DFT results

Task: estimate the DFT-PBEsol result for the (1 0 0) facet of tetragonal IrO2 (P42/mnm) (4.5 Å thick film).
Answer: ⟨dNN⟩ 1.944 Å, distance between the top and bottom atomic planes of the slab 4.039 Å and minimum interatomic distance 1.941 Å

Task: estimate the DFT-PBEsol result for the (1 1 0) facet of cubic BaB6 (Pm-3m) (15.0 Å thick film).
Answer: ⟨dNN⟩ 1.905 Å, distance between the top and bottom atomic planes of the slab 13.63 Å and minimum interatomic distance 1.596 Å

Q: What does DFT-r2SCAN give for the (100) surface of Zr4TiIn3 (I4/mmm) (8.7 Å film)?
A: The ⟨dNN⟩ is 3.005 Å, the distance between the top and bottom atomic planes of the slab is 6.796 Å and the minimum interatomic distance is 2.900 Å.

Q: What does DFT-PBEsol give for a (001) film of Fe2Pt (around 11 angstroms thick, outermost iron swapped out for copper)?
A: The ⟨dNN⟩ is 2.565 Å, the separation of the outermost nuclei along the surface normal is 9.231 Å and the substituent–host nearest-neighbor distance in the film is 2.551 Å.

Task: estimate the DFT-r2SCAN result for the (0 1 0) facet of monoclinic Rh4NiZn (C2/m) (11.8 Å thick film).
Answer: ⟨dNN⟩ 2.555 Å, distance between the top and bottom atomic planes of the slab 10.36 Å and minimum interatomic distance 2.508 Å

Task: estimate the DFT-HSE06 result for the (0 0 1) facet of tetragonal K2CdSnS4 (I-42m) (13.4 Å thick film).
Answer: ⟨dNN⟩ 2.596 Å, distance between the top and bottom atomic planes of the slab 13.12 Å and minimum interatomic distance 2.359 Å

Task: estimate the DFT-PBEsol result for the (11-20) facet of trigonal Co2NiAl3 (P3m1) (4.0 Å thick film).
Answer: ⟨dNN⟩ 2.356 Å, distance between the top and bottom atomic planes of the slab 2.999 Å and minimum interatomic distance 2.187 Å

Task: estimate the DFT-PBEsol result for a (10-10) film of HfAgZn (slab thickness of about 13 Å, indexed in the ordered cell, Ag atoms nearest the surface replaced with Cd).
Answer: ⟨dNN⟩ 2.752 Å, separation of the outermost nuclei along the surface normal 12.16 Å and substituent–host nearest-neighbor distance in the film 2.779 Å